- non-crystalline (SiO₂)₀.₉₁(SrO)₀.₀₉: DFT (r2SCAN) (remark: a learned potential made the glass) static dielectric constant 4.70
- non-crystalline (SiO₂)₀.₅₅₉(CaO)₀.₃₂₄(B₂O₃)₀.₁₁₇: r2SCAN with HSE06's shift (remark: a learned potential made the glass) calculated Tauc gap 6.80 eV, refractive index at 633 nm 1.555
- amorphous Ge19Sb14S67: r2SCAN+D3 (remark: a learned potential made the glass) formation energy -0.233 eV/atom
- non-crystalline Ge₂₀As₅Te₃₀S₄₅: r2SCAN+rVV10 (remark: a learned potential made the glass) density 3.841 g/cm³, Young's modulus 17.0 GPa, mean coordination 2.48, mean bond length 2.392 Å, formation energy -0.131 eV/atom
- amorphous Si35Ta35La30 oxynitride with 40% N: DFT (r2SCAN) (remark: a learned potential made the glass) formation energy -2.386 eV/atom
- amorphous Zr74La26 oxynitride with 50% N: DFT (r2SCAN) (remark: a learned potential made the glass) static dielectric constant 30.5
- non-crystalline Si₀.₅₁Y₀.₃Al₀.₁₉O₀.₈₇₇N₀.₅₈₅: r2SCAN with HSE06's shift (remark: a learned potential made the glass) calculated Tauc gap 4.75 eV, refractive index at 633 nm 1.912
- non-crystalline Ge₂₇Te₅₁Se₂₂: r2SCAN with HSE06's shift (remark: a learned potential made the glass) refractive index at 1550 nm 3.676